Relaxed structures from a DFT study of the aqueous oxidation of the Si-C bond of Si(OH)2F-CH3 (a cluster model of a low-k organosilicate) by H2O2; 3 further explicit waters, multistep oxidation

They can include metastable forms and fragments. Learned potentials proposed many of the starting structures.

The reactants' complex (1 C, 1 F, 13 H, 7 O and 1 Si atoms, singlet), relaxed in B3LYP-D4 in a continuum of water:
23
pbc="F F F"
O 0.122 1.543 -0.064
Si -1.287 1.295 0.731
O -1.795 -0.251 0.623
F -2.457 2.13 -0.029
C -1.139 1.945 2.442
O 2.027 -0.016 -2.435
O 0.646 0.398 -2.459
O -0.525 -1.98 -2.338
O 2.179 -0.324 0.286
O 0.123 -2.134 0.331
H 0.254 1.17 -0.977
H -1.124 -0.979 0.576
H -2.092 1.833 2.982
H -0.363 1.39 2.993
H -0.864 3.011 2.435
H 2.198 -0.154 -1.467
H 0.151 -0.477 -2.473
H -1.49 -1.933 -2.414
H -0.349 -2.168 -1.386
H 1.64 0.471 0.478
H 2.984 -0.249 0.822
H 0.964 -1.624 0.419
H 0.197 -2.898 0.923

The products' complex (1 C, 1 F, 13 H, 7 O and 1 Si atoms, singlet), relaxed in B3LYP-D4 in a continuum of water:
23
pbc="F F F"
O 0.134 -1.311 1.8
Si 1.121 -1.47 0.532
O 2.325 -0.405 0.43
F 1.812 -2.915 0.707
C -0.825 -2.302 -1.19
O 0.314 -1.477 -0.893
O -1.774 0.504 1.628
O -0.544 2.305 -0.009
O 1.888 2.075 1.211
O 0.144 0.941 -2.24
H -0.353 1.877 -0.886
H 2.183 0.538 0.747
H -1.135 -2.085 -2.221
H -0.561 -3.367 -1.107
H -1.656 -2.075 -0.505
H -0.61 -0.638 1.753
H -2.559 0.151 1.183
H -1.413 1.193 1.014
H -0.941 3.166 -0.206
H 0.995 2.264 0.827
H 1.772 2.134 2.172
H -0.548 0.847 -2.912
H 0.231 0.049 -1.834

An intermediate (1 C, 1 F, 13 H, 7 O and 1 Si atoms, singlet), relaxed in B3LYP-D4 in a continuum of water:
23
pbc="F F F"
O 2.111 0.296 1.551
Si 0.488 0.713 1.343
O -0.616 -0.582 1.218
F 0.251 0.746 3.062
C -0.142 2.459 1.117
O 0.807 0.636 -0.46
O 1.622 -0.491 -0.89
O 0.21 -2.704 -1.703
O -1.279 0.773 -2.139
O -1.821 -1.381 -0.862
H 2.369 0.1 2.462
H -1.011 -0.847 2.063
H 0.599 3.166 1.528
H -1.075 2.599 1.685
H -0.322 2.733 0.068
H -0.437 0.815 -1.606
H 2.262 -0.552 -0.147
H 0.432 -3.493 -1.184
H 0.811 -1.99 -1.375
H -1.005 0.649 -3.06
H -1.743 -0.554 -1.465
H -1.392 -1.063 0.026
H -1.117 -2.027 -1.232

An intermediate (1 C, 1 F, 13 H, 7 O and 1 Si atoms, singlet), relaxed in B3LYP-D4 in a continuum of water:
23
pbc="F F F"
O -0.943 -1.787 0.752
Si 0.171 -1.656 -0.523
O 1.512 -0.7 -0.247
F 1.031 -3.03 0.069
C -0.162 -2.481 -2.175
O -0.861 -0.228 -1.247
O -1.093 1.019 -0.52
O 1.705 3.258 1.942
O 1.159 2.111 -0.416
O -2.109 0.369 1.639
H 2.438 2.815 2.399
H 1.467 0.248 -0.461
H -0.715 -1.874 -2.904
H 0.804 -2.768 -2.622
H -0.727 -3.411 -1.997
H -0.711 -2.492 1.375
H -0.178 1.524 -0.441
H -1.547 0.808 0.431
H 0.953 3.177 2.551
H 1.306 2.765 -1.117
H 1.373 2.556 0.451
H -3.078 0.348 1.575
H -1.797 -0.568 1.486

An intermediate (1 C, 1 F, 13 H, 7 O and 1 Si atoms, singlet), relaxed in B3LYP-D4 in a continuum of water:
23
pbc="F F F"
O -0.381 -1.092 -0.64
Si 0.304 0.37 -1.093
O -0.405 1.099 0.548
F -0.776 1.385 -1.808
C 1.992 0.946 -0.559
O 0.938 -0.192 -2.646
O -0.085 -0.805 -3.48
O 0.078 -2.297 1.803
O -3.041 0.841 0.813
O 0.59 0.172 2.809
H -0.328 -1.773 -1.328
H -1.398 1.017 0.65
H 2.784 0.641 -1.256
H 1.999 2.045 -0.48
H 2.23 0.545 0.439
H 0.004 0.783 1.413
H -0.438 -0.046 -3.979
H 0.833 -2.896 1.695
H -0.083 -1.922 0.904
H -3.528 1.576 0.408
H -3.34 0.053 0.332
H 1.542 0.337 2.888
H 0.508 -0.786 2.568
